bare W(110), reaction HfI4 → HfI3* + I* at a full inhibitor layer of acetylacetone (enol) (bound by Hacac → C5H7O2* + ½ H2; 2.7 per nm²), 1.48 nm² cell
functional: rev-vdW-DF2//r2SCAN+rVV10
remark: not checked against measurements
reaction energy (from the separated reactants to the adsorbed products): 0.59 eV

the gas-phase reaction Ni(dmamp)2 + NH3 → Ni(NH2)(dmamp) + Hdmamp, dmamp: 1-dimethylamino-2-methyl-2-propoxo
functional: r2SCAN-D4//PBE0-D3(BJ)
remark: not checked against measurements; the saddle lies below the separated products; a ground state's spin is unsure; the program warned about an electronic state; the products need a change of spin; the barrier from the reactants' complex may be much higher
activation enthalpy at 298 K (one step, from separated reactants): 78.6 kJ/mol

interstitial O at the Σ3 (112)[1-10] symmetric tilt grain boundary in fluorite CoSi2, 0.96 at/nm² of solute
functional: DFT (r2SCAN)
remark: not checked against measurements
segregation energy from the same sort of site in bulk CoSi2 (negative if bound) (most stable site): -1.28 eV

AlEt3 adsorbed on α-cristobalite SiO2(101) with 4.9 single silanols per nm², molecular adsorption, coverage 0.61 nm⁻²
functional: RPBE-D3//r2SCAN+rVV10
remark: the same calculation in r2SCAN+rVV10 missed its lab check; counts from the monomer, though the vapour can be largely dimers
adsorption energy (negative if bound): -1.08 eV

NH₂* → NH* + H* on Co/Si-terminated CoSi(100)
functional: rev-vdW-DF2
N-H distance in the transition state (breaking bond): 1.54 Å
magnitude of the transition state's imaginary frequency (rigid slab): 1005 cm-1
net Bader charge on the adsorbate in the transition state: -0.97 e
zero-point correction to the forward barrier: -0.19 eV

gaseous CF3CH2OCF2CHF2, name: 1,1,2,2-tetrafluoroethyl 2,2,2-trifluoroethyl ether
functional: r2SCAN-D4//ωB97X-D3(BJ)
remark: this method's mean absolute error is over its lab check's limit
vertical ionization energy: 11.65 eV

gaseous Mo(PF3)5, name: pentakis(trifluorophosphine)molybdenum
functional: binary-encounter-Bethe (BEB) theory on Hartree-Fock orbitals with an ωB97M-V threshold
remark: not checked against measurements; Hartree-Fock's electronic state may differ from DFT's
total electron-impact ionization cross section at 70 eV: 27.0 Å²
total electron-impact ionization cross section at 100 eV: 28.9 Å²
total electron-impact ionization cross section at 200 eV: 26.2 Å²
total electron-impact ionization cross section at 500 eV: 17.2 Å²
total electron-impact ionization cross section at 1000 eV: 11.0 Å²

gas-phase dissociative electron attachment e⁻ + Ta(NEt2)2 → Ta(NEt2) + NEt2⁻
functional: r2SCAN-D4//ωB97X-D3(BJ)
remark: not checked against measurements
thermochemical threshold energy at 0 K: 3.26 eV

Cu (Fm-3m), solute Ag on the (111) surface, unreconstructed, with the B step (close-packed, with a triangular microfacet), on the vicinal (332) surface with terraces 11.7 Å wide, one Ag per 7.6 Å of step
functional: r2SCAN+rVV10 on rescaled PBEsol geometries
remark: not checked against measurements
binding energy to the step (from its best terrace site to its best step site, positive if it gathers at steps): 0.18 eV
change in the step energy per length (on moving the Ag from the terrace to the step): -24 meV/Å
log10 of the ratio of its best step site's occupancy to its best terrace site's (dilute Boltzmann estimate at 25 °C): 3.1
log10 of the ratio of its best step site's occupancy to its best terrace site's (dilute Boltzmann estimate at 200 °C): 2.0
log10 of the ratio of its best step site's occupancy to its best terrace site's (dilute Boltzmann estimate at 400 °C): 1.4

O vacancy close to the GaN(0001)/Al₂O₃ interface, 4.8 Å deep in a-Al₂O₃ on Ga-face GaN (0001), interface 1, 3 Al neighbours
functional: hybrid DFT (HSE06)
remark: one site in one model; not converged with the cell's size; a lower structure may be missing; this method missed its lab check
effective correlation energy U (charge +1): -0.95 eV

hydroxylated monoclinic ZrO₂(1̄11) surface (4.5 bridging OH/nm²), surface Zr atom (bonded to 6 O, and to Cl of the adsorbate; 1.5 Å below the adsorbate-free surface's top heavy atom) beside reacted SiMe3Cl (split into C3H9Si (on O) and Cl (on Zr)), adsorption density 0.75 nm⁻²
functional: PBEsol ΔSCF on r2SCAN+rVV10 geometries
remark: its lab check passed, but had no case like this; other products may be lower; less sure for a transition metal in a compound
core-level Zr 3d5/2 binding-energy shift (relative to the substrate's own line): -0.25 eV

Ta₃₆Al₂₄N₄₀ with an amorphous structure, melt-and-quench method
functional: DFT (PBEsol)
remark: a learned potential made the glass
density: 9.81 g/cm³

amorphous Al₂O₃ with 7.2 OH/nm², MoOF4 adsorbed on a full inhibitor layer of bis(dimethylamino)dimethylsilane (bound by SiMe2(NMe2)2 + H* → SiC4H12N* + C2H7N; 1.8 per nm²), surface cell area 1.11 nm²
functional: transition-state theory on optB88-vdW//r2SCAN+rVV10
remark: not checked against measurements; one patch of a glass that a learned potential made; the slab has a lower form; with estimated vibrations
Arrhenius activation energy of molecular desorption (400 °C): 1.29 eV
log10 of the rate constant of molecular desorption in s⁻¹ (250 °C): 5.2
log10 of the rate constant of molecular desorption in s⁻¹ (400 °C): 7.9
log10 of the rate constant of molecular desorption in s⁻¹ (550 °C): 9.7

dinickel silicide (#62), Cᵢ diffusion, fastest direction: [010], at 1 bar CH₄ and 1 bar H₂, dilute limit, compound formation neglected
functional: r2SCAN+rVV10 + harmonic transition-state theory on rescaled r2SCAN geometries and vibrations
remark: not checked against measurements
log10 of the permeability in atoms/(m s) (100 °C): -34.1
log10 of the permeability in atoms/(m s) (400 °C): -6.7
log10 of the permeability in atoms/(m s) (800 °C): 6.3

gaseous NiH(dmap), name: (1-dimethylamino-2-propoxo)hydridonickel
functional: ωB97M-V without VV10//ωB97X-D3(BJ)
dipole moment: 4.47 D

gaseous Ge(dmap), name: (1-dimethylamino-2-propoxo)germanium
functional: ωB97M-V//ωB97X-D3(BJ)
remark: not checked against measurements
adiabatic electron affinity (the anion is rearranged): 0.02 eV